DFT results

Ir at the Cu(111)/TiN(111) coincidence interface with N-terminated TiN, solute on the most compressed Cu site, one per 0.66 nm², 4:3 cell match, 30° rotation, TiN strain -2.4% and -2.4% | DFT (r2SCAN) (remark: not checked against measurements; an idealized interface, with no sites tried inside the TiN) | segregation energy from a substitutional site in bulk Cu (negative if bound) 0.79 eV
Ar at the coincidence interface of Cu(111) with Ta-terminated trigonal Ta2N(0001), one solute atom per 0.72 nm², matched at 13:9 surface cells, rotated by 13.9°, Ta2N strained by -1.2% and -1.2% | RPBE (remark: not checked against measurements; an idealized interface, with no sites tried inside the Ta2N) | segregation energy from a substitutional site in bulk Cu (negative if bound) (most stable site) -0.53 eV
Se-doped Cu(111)/bcc Ta(110) coincidence interface, in place of the most compressed Cu, solute density 1 per 0.78 nm², commensurate at 14:10 surface cells, rotated through 10.2°, Ta lattice strained by 3.1% and -2.7% | DFT (r2SCAN) (remark: not checked against measurements; an idealized interface, with no sites tried inside the Ta) | segregation energy from a substitutional site in bulk Cu (negative if bound) 0.01 eV
Hf at the Σ13 (320)[001] STGB in fcc Cu, 1 solute atom per 0.69 nm² | RPBE (remark: the same calculation in r2SCAN missed its lab check) | segregation energy from a substitutional site in bulk Cu (negative if bound) (most stable site) -0.94 eV
Ge at the coincidence interface of Cu(111) with O-terminated α-quartz SiO2(0001), substituting on the most open Cu site, one solute atom per 0.66 nm², matched at 4:1 surface cells, rotated by 0°, SiO2 strained by 2.8% and 2.8% | DFT (r2SCAN) (remark: not checked against measurements; an idealized interface, with no sites tried inside the SiO2) | segregation energy from a substitutional site in bulk Cu (negative if bound) -0.30 eV
Mg at the Cu(111)/C-terminated 3C-SiC(1̄1̄1̄) coincidence interface, interfacial solute density of one atom per 0.72 nm², 13:9 surface cells in coincidence at 13.9°, SiC side strained by -1.4% and -1.4% | DFT (r2SCAN) (remark: not checked against measurements; an idealized interface, with no sites tried inside the SiC) | segregation energy from a substitutional site in bulk Cu (negative if bound) (most stable site) -1.05 eV
Mn segregant at the O-terminated Cu(111)/α-Al₂O₃(0001) coincidence interface, interfacial solute density of one atom per 0.72 nm², 13:4 surface cells in coincidence at 13.9°, Al₂O₃ side strained by -4.2% and -4.2% | DFT (r2SCAN) (remark: not checked against measurements; an idealized interface, with no sites tried inside the Al2O3; a lower, rearranged form isn't counted; the host has moments that may be an artifact) | segregation energy from a substitutional site in bulk Cu (negative if bound) (most stable site) -2.35 eV
cobalt segregated at the Cu(111)∥Al-terminated wz-AlN(0001) coincidence interface, solute on the most compressed Cu site, one per 0.72 nm², 13:9 cell match, 13.9° rotation, AlN strain -2.2% and -2.2% | DFT (r2SCAN) (remark: not checked against measurements; an idealized interface, with no sites tried inside the AlN) | segregation energy from a substitutional site in bulk Cu (negative if bound) 0.01 eV
Fe at the coincidence interface of Cu(111) with Ta-terminated WC-type TaN(0001), substituting for Cu 1.1 Å from the interface plane, one solute atom per 0.66 nm², matched at 4:3 surface cells, rotated by 30°, TaN strained by -0.6% and -0.6% | DFT (r2SCAN) (remark: not checked against measurements; an idealized interface, with no sites tried inside the TaN) | segregation energy from a substitutional site in bulk Cu (negative if bound) -0.28 eV
interfacial P in a coherent heterostructure of Cu(111) and two h-BN layers, interfacial solute density of one atom per 0.66 nm², 1:1 surface cells in coincidence at 0°, BN side strained by 0.7% and 0.7% | RPBE+D4 (remark: not checked against measurements; an idealized interface, with no sites tried inside the BN) | segregation energy from a substitutional site in bulk Cu (negative if bound) (most stable site) -0.91 eV
Hf solute at the Cu(111)∥BLG coincidence-lattice interface, 1 solute per 0.66 nm², 12:13 surface-cell coincidence, twist 16.1°, graphene strain -1.5% and -1.5% | r2SCAN+rVV10 (remark: not checked against measurements; an idealized interface, with no sites tried inside the graphene) | segregation energy from a substitutional site in bulk Cu (negative if bound) (most stable site) -0.67 eV
Cr impurity at the coincidence interface of (111)-oriented Cu and (0001)-oriented Ru, area per solute 0.72 nm², surface cell ratio 13:12, relative rotation 16.1°, residual Ru strain -2.7% / -2.7% | RPBE (remark: not checked against measurements; an idealized interface, with no sites tried inside the Ru) | segregation energy from a substitutional site in bulk Cu (negative if bound) (most stable site) -0.33 eV
P at the coincidence interface of Cu(111) with Ti(0001), one solute atom per 0.66 nm², matched at 4:3 surface cells, rotated by 30°, Ti strained by -0.6% and -0.6% | DFT-PBEsol (remark: not checked against measurements; an idealized interface, with no sites tried inside the Ti) | segregation energy from a substitutional site in bulk Cu (negative if bound) (most stable site) -0.68 eV